Computed values

B2GP-PLYP-D3(BJ)//ωB97X-D3(BJ) gives gaseous MnCp(CO)2(OH2) (name: aquadicarbonyl(cyclopentadienyl)manganese) (remark: not checked against measurements; spin-contaminated; an electronic state is unsure) an E(neutral) − E(anion) at the optimised anion geometry (weakly bound fragments) of 1.97 eV. ωB97M-V//ωB97X-D3(BJ) predicts that gaseous CoCp(thf) (name: (cyclopentadienyl)(tetrahydrofuran)cobalt) (remark: not checked against measurements; the ion is at best metastable) has an E(neutral) − E(anion) at the optimised anion geometry (weakly bound fragments) of 1.06 eV. CCSD(T)//ωB97X-D3(BJ) predicts that gaseous MnMe(CO)3 (name: tricarbonyl(methyl)manganese) (remark: not checked against measurements; spin-contaminated) has an anion VDE of 2.00 eV. PBE0-D3(BJ)//ωB97X-D3(BJ) predicts that gaseous CuCl(NCMe) (name: (acetonitrile)chlorocopper) (remark: not checked against measurements) has a vertical detachment energy (VDE) of the structurally rearranged anion of 2.62 eV. B2GP-PLYP-D3(BJ)//ωB97X-D3(BJ) gives gaseous Co(CO)2(NO)(NCMe) (name: (acetonitrile)dicarbonyl(nitrosyl)cobalt) (remark: not checked against measurements) an E(neutral) − E(anion) at the optimised anion geometry (weakly bound fragments) of 2.25 eV. r2SCAN-D4//ωB97X-D3(BJ) gives gaseous Cu(acac)(thf) (name: (acetylacetonato)(tetrahydrofuran)copper) (remark: not checked against measurements; the ion is at best metastable) an E(neutral) − E(anion) at the optimised anion geometry (weakly bound fragments) of 1.36 eV.